Simulation summary

formula; case; functional; remark; log10 of the rate of crossing the barrier in s⁻¹ (from the gas at 1 Torr, per free site, 25 °C); log10 of the rate of crossing the barrier in s⁻¹ (from the gas at 1 Torr, per free site, 250 °C); log10 of the rate of crossing the barrier in s⁻¹ (from the gas at 1 Torr, per free site, 600 °C); log10 of the rate constant of crossing the barrier in s⁻¹ (from the adsorbed state, 25 °C); log10 of the rate constant of crossing the barrier in s⁻¹ (from the adsorbed state, 250 °C); log10 of the rate constant of crossing the barrier in s⁻¹ (from the adsorbed state, 600 °C)
hydrogen-passivated Si(100)-2×1 surface with one hydrogen atom on each dimer atom; etch step (*Si)2(*SiH)Si(OCH3) + HCl(g) → (*Si)2SiCl(OCH3) + *SiH2 (HCl breaking the Si-Si dimer bond), 1.18 nm² surface cell; transition-state theory on r²SCAN+rVV10; this method missed its lab check on barriers; -12.4; -5.8; -2.1; -8.4; 0.6; 5.5